Simulation summary

Within r2SCAN+rVV10 on r2SCAN geometries, interstitial Ni in amorphous BN with sp²-hybridized bonding (charge +1, Fermi level at mid-gap, mean over cells' lowest sites) (remark: not checked against measurements; the glass is a bond-switching model; the glass settled further in some cells) is found to have a solution energy (against bulk Ni) of 1.20 eV and a solution energy (against a free Ni atom) of -3.65 eV.

the clean RuAl(110) surface with an adsorbed Sb_2 cluster (lowest flat-lying form) was studied in GGA-PBEsol, where its shortest Sb-Sb distance within the cluster equals 3.34 Å, its shortest distance to a surface Ru atom equals 2.59 Å, its net Bader charge on the cluster equals -0.05 e, its net Hirshfeld spin moment on the cluster equals 0.0 μB and its adhesion energy against the free cluster frozen in this shape (positive if bound) equals 7.82 eV.

Within PBEsol on r2SCAN geometries, Be on Ru's site in amorphous Ru50Ta50 (mean over sites) (remark: the same calculation in r2SCAN missed its lab check; a learned potential made the glass; only 2 sites gave a value; sites were chosen for an easy hop of the host's atom) is found to have an activation energy of the vacancy hop relative to Ru's own (barrier difference less binding) of 0.44 eV.

Within RPBE on rescaled rev-vdW-DF2 geometries, atomic F on the stepped Ir(211) surface (1.4 F atoms/nm², most stable site) (remark: the same calculation in rev-vdW-DF2 missed its lab check on pure metals) is found to have an adsorption energy (F taken from gaseous HF minus ½ H2, negative if exothermic) of -0.18 eV.

the P-4m2 phase of InAlP2 in which zinc substitutes for 12.5% of the indium atoms (1.4×10²¹ dopants per cm³) (ordered alloy, periodic array of neutral dopants, at the undoped r2SCAN lattice, no spin-orbit coupling) was studied in r²SCAN (remark: not checked against measurements), where its Fermi level below the valence band edge equals 0.276 eV and its Fermi level below the conduction band edge equals 2.197 eV.

Substitutional calcium on the boron site neighboring a missing boron atom in c-boron nitride (in the lowest form on its migration path) was studied in HSE (remark: not checked against measurements), where its relaxation volume (charge -4, Fermi level at the valence band top) equals 20.1 Å³ and its relaxation volume (charge -4, Fermi level at the conduction band bottom) equals 17.9 Å³.

Within rev-vdW-DF2, the band of the bend of CH bonded to two C and Ru (the 2nd highest in wavenumber of 6 such; one mode per cell) at the reacting site after the step O-H* + RuCpEt(CO)2 → O-Ru(C5H5)(CO)2* + C2H6 on (101)-oriented alpha-cristobalite SiO2 with 4.9 Q3 Si-OH surface sites per nm² (1.6 nm² cell) (remark: not checked against measurements; the product may have lower forms) is found to have an infrared intensity (per cell, field normal to the surface) of 0.0 km/mol.

The reaction Ge-Ge + HF → Ge-F + H-Ge of one molecule with one Ge-Ge bond in amorphous GeSe network (lowest found in a search over such bonds) was studied in r2SCAN+rVV10 (remark: this method missed its lab check on reaction energies; a learned potential made the glass), where its reaction energy (from the free gas and the empty glass, negative if favourable) equals -0.26 eV.

Si occupying one C site near the interface between (0001)-oriented 4H-SiC and its Al2O3 overlayer (0.5 Å into the 4H-SiC from interface 2, the C face, (000-1), of 4H-SiC against Al2O3, at a site bonded to 1 O + 3 Si) was studied in HSE (remark: one site in one model; involves a charge that breaks a bond of the interface's own; this method missed its lab check), where its transition level above valence band of 4H-SiC (0/-2) equals 1.58 eV, its transition level below conduction band of 4H-SiC (0/-2) equals 1.55 eV, its transition level above valence band of amorphous Al2O3 (0/-2) equals 4.04 eV and its transition level below conduction band of amorphous Al2O3 (0/-2) equals 1.40 eV.

Within ωB97M-V//ωB97X-D3(BJ), the gas-phase abstraction Ru(C6H6)(chd) + F → Ru(cyclo[CH2CHCHCHCHCH])(C6H6) + HF (chd: 1,3-cyclohexadiene) (remark: this method missed its lab check on transition metals' reaction enthalpies) is found to have a reaction enthalpy at 298 K of -207.6 kJ/mol, a Gibbs energy of reaction at 100 °C and 1 bar of -215.7 kJ/mol, a Gibbs energy of reaction at 200 °C and 1 bar of -218.0 kJ/mol, a Gibbs energy of reaction at 300 °C and 1 bar of -220.4 kJ/mol and a Gibbs energy of reaction at 400 °C and 1 bar of -222.7 kJ/mol.

Within r2SCAN with semicore states, a Ga atom (bonded to 5 O at 1.83 to 2.03 Å) in amorphous Ga-Zn mixed oxide with a molar Ga-to-Zn ratio of 5:1 (defect-free, quenched sample 5) (remark: such values missed their lab check; a learned potential made the glass) is found to have a quadrupole coupling C_Q of ⁷¹Ga of 19.7 MHz.

The reaction NH2* + MeOH → OMe* + NH3 (surface group's replacement) on amorphous Si2N2O with 1.7 NH2, 3.4 OH and 3.4 NH per nm² (1.18 nm² cell) was studied in r2SCAN+rVV10 (remark: its edge-sharing tetrahedra may be unusually reactive; one patch of a glass that a learned potential made), where its length of the new Si-O bond in the product equals 1.62 Å.

one Co adatom on the Cu(110) surface biaxially compressed by 1.5% was studied in transition-state theory on RPBE with r2SCAN+rVV10's prefactor (remark: not checked against measurements; the prefactor is assumed, and may be tenfold off), where its rate per path of exchange with a surface atom (25 °C) equals 1.3e+08 s⁻¹, its rate per path of exchange with a surface atom (100 °C) equals 9.9e+08 s⁻¹, its rate per path of exchange with a surface atom (250 °C) equals 9.9e+09 s⁻¹ and its rate per path of exchange with a surface atom (400 °C) equals 3.5e+10 s⁻¹.

the reaction of Sc(N(CH3)2)3 with BH3 in the gas phase to give ScH(N(CH3)2)2 and BH2N(CH3)2 was studied in ωB97X-D3(BJ), where its reaction entropy at 298 K and 1 bar equals 12.9 J/(mol K) and its zero-point contribution to the reaction enthalpy equals 7.4 kJ/mol.

oxygen vacancy (V_O) close to the interface between amorphous ZrO2 and amorphous SiO2 (5.7 Å into the amorphous ZrO2 from interface 2, at a site bonded to 3 Zr) was studied in r²SCAN (remark: one site in one model; the same calculation in HSE06 missed its lab check), where its transition level above valence band of amorphous ZrO2 (+1/0) equals 2.85 eV.

CH4 on the Ni-terminated (100) surface of δ-Ni2Si (axes b < a < c) bearing 7.6 CH3 species per nm² (1.05 nm² cell) was studied in rev-vdW-DF2 (remark: the search may have missed a lower arrangement of the layer), where its C-H bond length within the adsorbate equals 1.10 Å.

The etch step (*N)2(*NH)SiF + CF4(g) → (*N)2SiF2 + *NH(CF3) (CF4 breaking the Si-N back bond (to *NH)) on β-phase Si3N4 (0001) surface functionalized with fluorine at 6.0 atoms/nm² and NH at 6.0 groups/nm² (1.50 nm² cell) was studied in transition-state theory on RPBE//r2SCAN+rVV10 (remark: r2SCAN+rVV10 missed its lab check on barriers; a structure isn't fully relaxed), where its log10 of the rate of crossing the barrier in s⁻¹ (from the gas at 1 Torr, per free site, 25 °C) equals -83.4, its log10 of the rate of crossing the barrier in s⁻¹ (from the gas at 1 Torr, per free site, 250 °C) equals -46.9 and its log10 of the rate of crossing the barrier in s⁻¹ (from the gas at 1 Torr, per free site, 600 °C) equals -27.3.

An O atom (in C5H7O2; bonded to C, and to C of the surface) of reacted acetylacetone (enol) (split into C5H7O2 (on C) and H (on C)) on bare diamond(100) with an (2×1) reconstruction of symmetric dimers (coverage 0.99 per nm²) was studied in r2SCAN ΔSCF on r2SCAN+rVV10 geometries (remark: not checked against measurements; other products may be lower), where its core-level O 1s binding-energy shift (relative to O bonded to C in gaseous Hacac) equals 0.72 eV, its initial-state part of the O 1s shift (relative to O bonded to C in gaseous Hacac) equals 1.95 eV and its final-state (screening) part of the O 1s shift (relative to O bonded to C in gaseous Hacac) equals -1.23 eV.

Within PBEsol on HSE06 geometries, an O vacancy (charge 0; 6.8 Å into the amorphous In3GaZn2O8 from the interface; nearest its centre are O at 1.5 Å, Zn at 1.6 Å and Zn at 2.0 Å) in a stack of amorphous In3GaZn2O8 with an amorphous Al2O3 overlayer (remark: atoms' shifts narrowly missed their lab check; one small model of the interface; includes a wider rearrangement of the stack; atoms move off their sites) is found to have an initial-state O 1s binding-energy shift caused by the defect (one atom 1.5 Å from the defect's centre) of -0.41 eV, an initial-state Zn 2p binding-energy shift caused by the defect (one atom 1.6 Å from the defect's centre) of 0.39 eV, an initial-state Zn 2p binding-energy shift caused by the defect (one atom 2.0 Å from the defect's centre) of 0.34 eV, an initial-state O 1s binding-energy shift caused by the defect (one atom 2.5 Å from the defect's centre) of 0.00 eV, an initial-state Ga 2p binding-energy shift caused by the defect (one atom 2.6 Å from the defect's centre) of -0.49 eV and an initial-state Zn 2p binding-energy shift caused by the defect (one atom 2.6 Å from the defect's centre) of -0.02 eV.

gaseous Si(OH)(OtBu)3 (name: tris(tert-butoxy)(hydroxy)silane) was studied in binary-encounter-Bethe (BEB) theory on G0W0 levels//ωB97X-D3(BJ) (remark: not checked against measurements), where its electron energy at the peak of the ionization cross section equals 78 eV.

Within r2SCAN with semicore states, an O atom (bonded to 4 In at 2.10 to 2.62 Å) in amorphous InGaZnO_x (In/Ga/Zn molar ratio 4/1/1) (defect-free, quenched sample 6) (remark: such values missed their lab check; a learned potential made the glass) is found to have a quadrupole coupling C_Q of ¹⁷O of 1.84 MHz.

Within HSE, a Si vacancy with added 4 H near the interface of HfO2/SiO2 on Si0.75Ge0.25(001) strained to Si (3.1 Å into the Si0.75Ge0.25 from interface 1, the upper (001) face of Si0.75Ge0.25 against SiO2) (remark: one site in one model; shallow levels aren't counted) is found to have a stable charge across the gap of Si0.75Ge0.25 of 0.00 e.

Within r²SCAN, a Zn atom (bonded to 4 O; to 5 O without the defect; 2.50 Å from the defect) at an O vacancy (charge 0; the missing O was bonded to 4 Zn; nearest metals Zn at 1.6 Å, Zn at 1.7 Å, Zn at 1.8 Å, Zn at 2.5 Å and In at 3.0 Å) in amorphous In-Zn mixed oxide with a molar In-to-Zn ratio of 1:5 (remark: such values missed their lab check; a learned potential made the glass; it may ionize in a larger cell) is found to have a quadrupole coupling C_Q of ⁶⁷Zn of -19.3 MHz and a field-gradient asymmetry η of 0.79.

a shorted capacitor of polar (Pca21) ZrO2 (111) between Ru(0001) electrodes (6 cation planes thick, hcp Ru strained to fit the film, abrupt single-domain model, polarization counted from cubic fluorite, with 1/2 O removed and 1/2 F added for each outermost cation at its top interface, polarized away from the top interface) was studied in r2SCAN+rVV10 (remark: not checked against measurements), where its shift of the top interface's electron barrier from the stoichiometric interface's equals -0.22 eV.

Within PBEsol on r2SCAN geometries, an O vacancy (4.1 Å into the orthorhombic Hf0.5Zr0.5O2 from the electrode's outer plane that the polarization points towards; nearest its centre are Zr at 2.0 Å, Zr at 2.0 Å and Hf at 2.2 Å) in a stack of orthorhombic Hf0.5Zr0.5O2 sandwiched between W(001) electrodes (remark: atoms' shifts narrowly missed their lab check; one small model of the interface) is found to have an initial-state Zr 3d binding-energy shift caused by the defect (one atom 2.0 Å from the defect's centre, the lower in value of 2 sorts there) of -0.24 eV, an initial-state Zr 3d binding-energy shift caused by the defect (one atom 2.0 Å from the defect's centre, the higher in value of 2 sorts there) of 0.07 eV, an initial-state Hf 4f binding-energy shift caused by the defect (one atom 2.2 Å from the defect's centre) of -0.21 eV, an initial-state O 1s binding-energy shift caused by the defect (one atom 2.4 Å from the defect's centre) of 0.19 eV, an initial-state O 1s binding-energy shift caused by the defect (one atom 2.6 Å from the defect's centre) of 0.14 eV and an initial-state O 1s binding-energy shift caused by the defect (mean over 2 atoms 2.7 Å from the defect's centre) of 0.12 eV.

Interstitial Ru in MgZnSe2 [P-4m2] (an ordered alloy) was studied in r2SCAN+rVV10, where its Bader charge of the Ru atom (defect charge +2) equals 0.33 e, its Bader charge of the Ru atom (defect charge +1) equals 0.13 e, its Bader charge of the Ru atom (defect charge 0) equals -0.08 e and its Bader charge of the Ru atom (defect charge -1) equals -0.36 e.

Substitutional palladium on the silicon site in ZrSi2 (zirconium disilicide) [Cmcm, orthorhombic] (the lowest of the inequivalent sites, rich limits set by the pure elements or spontaneous vacancies, ignoring other compounds) was studied in PBEsol on r2SCAN geometries (remark: not checked against measurements), where its solution energy (Zr-rich, Pd from bulk Pd) equals -1.66 eV and its solution energy (Si-rich, Pd from bulk Pd) equals -0.52 eV.

the reaction CH3CH2OH* + F* → CH3CH2O* + HF* on Ru(0001) precovered with 11.8 F per nm² (1.02 nm² cell) was studied in r2SCAN+rVV10//rev-vdW-DF2 (remark: the same calculation in rev-vdW-DF2 missed its lab check on clean surfaces' barriers; it binds differently on the clean surface), where its energy of the transition state less that on the clean surface, both relative to the gas equals 1.45 eV.

A top Pb atom (originally bonded to 7 F) carrying 1 PMe3 on β-PbF2(111) (1.35 nm² cell) was studied in r2SCAN+rVV10, where its Bader charge of the Pb atom equals 1.48 e, its total Bader charge of the ligands equals 0.19 e, its outward displacement of the Pb atom equals 0.04 Å, its length of the Pb atom's shortest bond to the surface equals 2.49 Å and its number of the Pb atom's remaining bonds to the surface equals 3.

The 6 Ga atoms in amorphous InGaZnO_x (In/Ga/Zn molar ratio 5/1/6) (defect-free, quenched sample 7) was studied in r²SCAN (remark: not checked against measurements; a learned potential made the glass), where its standard deviation over atoms of the initial-state Ga 1s shift equals 0.34 eV, its lowest initial-state Ga 1s binding-energy shift (relative to their mean) equals -0.64 eV and its highest initial-state Ga 1s binding-energy shift (relative to their mean) equals 0.36 eV.

An O atom (bonded to 3 In and 1 Zn; 2.99 Å from the defect) at an O vacancy with one H 2.7 Å away (charge -1; as H on metal; the missing O was bonded to 2 In and 1 Ga; the metals nearest to the vacant site are In at 1.5 Å, Ga at 1.7 Å, In at 2.9 Å, Zn at 3.2 Å and In at 3.3 Å) in amorphous In-Ga-Zn oxide (In:Ga:Zn = 3:1:1) was studied in r²SCAN (remark: not checked against measurements; a learned potential made the glass; metals trap two of the electrons, and in HSE06 such forms are almost never as stable as charge +1; includes a lasting rearrangement of the glass; without the cell's charged background, about 0.2 eV higher per unit of positive charge; with the core hole its sign may differ), where its initial-state O 1s binding-energy shift (relative to its element's mean in the defect-free film) equals -0.07 eV and its initial-state O 1s binding-energy shift (relative to the same atom without the defect) equals -0.01 eV.

Within HSE06 on r2SCAN geometries, In-site Be impurity at the Lomer edge dislocation with P core in InP (indium phosphide) [F-43m, cubic] (Burgers vector 1/2⟨110⟩, line along ⟨110⟩, glide plane (001), core structure: 5/7 ring, one defect per 16.7 Å of line) (remark: not checked against measurements; the crystal between the cell's cores is strongly sheared) is found to have a most stable charge state (at the core, Fermi level at mid-gap) of -1 e and a most stable charge state (in the bulk, Fermi level at mid-gap) of -1 e.